First-principles data

Crystal; Symmetry; Theory; Remark; Result; observed
F3Na2O4SV; P-1, triclinic; r²SCAN+U and HSE06; -; "high-frequency dielectric constant 2.31; lattice contribution to the permittivity ε_latt 3.88; index of refraction 1.52; linear birefringence 0.070; sub-bandgap reflectance 0.042; electronic polarizability volume 9.92 Å³ per formula unit"; -
double perovskite Ba2MoNiO6; -; PBEsol+U; -; "high-frequency dielectric constant 5.51; lattice contribution to the permittivity ε_latt 17.1; index of refraction 2.35; linear birefringence 0.000; sub-bandgap reflectance 0.162; electronic polarizability volume 18.5 Å³ per formula unit"; -
GeLi2O4Rb2; P-1, triclinic; DFT (r2SCAN); -; "high-frequency dielectric constant 2.74; lattice contribution to the permittivity ε_latt 5.77; index of refraction 1.65; linear birefringence 0.026; sub-bandgap reflectance 0.061; electronic polarizability volume 11.8 Å³ per formula unit"; -
Mo2Te6W; P-6m2, hexagonal; r²SCAN and r²SCAN+rVV10; -; "high-frequency dielectric constant 14.1; lattice contribution to the permittivity ε_latt 0.92; index of refraction 3.76; linear birefringence 1.585; sub-bandgap reflectance 0.336; electronic polarizability volume 46.5 Å³ per formula unit"; -
Lu2O12W3; C2/c, monoclinic; hybrid DFT (HSE06); -; "high-frequency dielectric constant 3.81; index of refraction 1.95; linear birefringence 0.042; sub-bandgap reflectance 0.104; electronic polarizability volume 25.5 Å³ per formula unit"; -
Ca6Se8Zr; Fm-3m, cubic; r²SCAN and r²SCAN+rVV10; -; "high-frequency dielectric constant 5.40; lattice contribution to the permittivity ε_latt 6.70; index of refraction 2.32; linear birefringence 0.000; sub-bandgap reflectance 0.159; electronic polarizability volume 57.1 Å³ per formula unit"; -
BeO4Y2; Pnma, orthorhombic; DFT (r2SCAN); -; "high-frequency dielectric constant 3.52; lattice contribution to the permittivity ε_latt 9.51; index of refraction 1.88; linear birefringence 0.032; sub-bandgap reflectance 0.093; electronic polarizability volume 9.90 Å³ per formula unit"; -
P2S7; P21/c, monoclinic; hybrid DFT (HSE06); -; "high-frequency dielectric constant 4.64; index of refraction 2.15; linear birefringence 0.326; sub-bandgap reflectance 0.134; electronic polarizability volume 28.9 Å³ per formula unit"; -
half-Heusler YPdBi; F-43m; hybrid DFT (HSE06); -; "high-frequency dielectric constant 20.0; index of refraction 4.47; linear birefringence 0.000; sub-bandgap reflectance 0.403; electronic polarizability volume 15.4 Å³ per formula unit"; -
K2O6S2; P321, trigonal; DFT (r2SCAN); has imaginary modes; "high-frequency dielectric constant 2.19; index of refraction 1.48; linear birefringence 0.060; sub-bandgap reflectance 0.037; electronic polarizability volume 11.7 Å³ per formula unit; highest polar LO phonon frequency 1286 cm^-1"; refractive index = 1.455 (trigonal)
CaO6Pt3; Cmmm, orthorhombic; hybrid DFT (HSE06); -; "high-frequency dielectric constant 7.76; index of refraction 2.79; linear birefringence 0.461; sub-bandgap reflectance 0.223; electronic polarizability volume 19.6 Å³ per formula unit"; -
F11Mn6O; Cm, monoclinic; r²SCAN+U and HSE06; -; "high-frequency dielectric constant 2.71; lattice contribution to the permittivity ε_latt 5.43; index of refraction 1.65; linear birefringence 0.210; sub-bandgap reflectance 0.060; electronic polarizability volume 19.9 Å³ per formula unit"; -
C6H4Cu2N2S2; Ama2, orthorhombic; r²SCAN and r²SCAN+rVV10; -; "high-frequency dielectric constant 4.42; lattice contribution to the permittivity ε_latt 0.59; index of refraction 2.10; linear birefringence 0.553; sub-bandgap reflectance 0.126; electronic polarizability volume 24.6 Å³ per formula unit"; -
Ag2O9Ti4; C2/m, monoclinic; DFT (r2SCAN); -; "high-frequency dielectric constant 5.36; lattice contribution to the permittivity ε_latt 14.0; index of refraction 2.32; linear birefringence 0.034; sub-bandgap reflectance 0.157; electronic polarizability volume 26.3 Å³ per formula unit"; -
Al3Te3I; Pnma; r²SCAN and r²SCAN+rVV10; -; "high-frequency dielectric constant 6.06; lattice contribution to the permittivity ε_latt 1.48; index of refraction 2.46; linear birefringence 0.247; sub-bandgap reflectance 0.178; electronic polarizability volume 34.6 Å³ per formula unit"; -
Cd2P2Sr; P-3m1, trigonal; DFT (r2SCAN); -; "high-frequency dielectric constant 9.64; lattice contribution to the permittivity ε_latt 8.76; index of refraction 3.11; linear birefringence 0.160; sub-bandgap reflectance 0.263; electronic polarizability volume 21.3 Å³ per formula unit"; -
chalcopyrite N2SiZn; -; DFT (r2SCAN); -; "high-frequency dielectric constant 4.85; lattice contribution to the permittivity ε_latt 4.38; index of refraction 2.20; linear birefringence 0.032; sub-bandgap reflectance 0.141; electronic polarizability volume 5.49 Å³ per formula unit"; N2SiZn (Pna21): refractive index = 2.205 (film, at 676.4 nm, along c, TE max guided mode, assumed to be n_z)
K6MnS4; P63mc; hybrid DFT (HSE06); -; "high-frequency dielectric constant 3.25; index of refraction 1.80; linear birefringence 0.014; sub-bandgap reflectance 0.082; electronic polarizability volume 32.4 Å³ per formula unit"; -
As2Hg; P-3m1, trigonal; r²SCAN and r²SCAN+rVV10; -; "high-frequency dielectric constant 12.7; lattice contribution to the permittivity ε_latt 0.07; index of refraction 3.57; linear birefringence 0.371; sub-bandgap reflectance 0.316; electronic polarizability volume 15.3 Å³ per formula unit"; -
CrLaO6Sb; Cc, monoclinic; hybrid DFT (HSE06); -; "high-frequency dielectric constant 4.19; index of refraction 2.05; linear birefringence 0.168; sub-bandgap reflectance 0.118; electronic polarizability volume 14.8 Å³ per formula unit"; -
GeNaO5Sb; C2/c, monoclinic; hybrid DFT (HSE06); -; "high-frequency dielectric constant 3.17; index of refraction 1.78; linear birefringence 0.050; sub-bandgap reflectance 0.079; electronic polarizability volume 9.89 Å³ per formula unit"; -
orthorhombic CoLa2O4; -; r²SCAN+U and HSE06; -; "high-frequency dielectric constant 4.57; lattice contribution to the permittivity ε_latt 32.4; index of refraction 2.14; linear birefringence 0.081; sub-bandgap reflectance 0.131; electronic polarizability volume 12.6 Å³ per formula unit"; -
GaCr3TiSe8; R3m; r²SCAN and PBEsol+U; -; "high-frequency dielectric constant 12.9; lattice contribution to the permittivity ε_latt 2.46; index of refraction 3.59; linear birefringence 0.091; sub-bandgap reflectance 0.318; electronic polarizability volume 54.1 Å³ per formula unit"; -
Pt2S6Sn; C2/m, monoclinic; hybrid DFT (HSE06); -; "high-frequency dielectric constant 8.89; index of refraction 2.98; linear birefringence 1.010; sub-bandgap reflectance 0.248; electronic polarizability volume 32.1 Å³ per formula unit"; -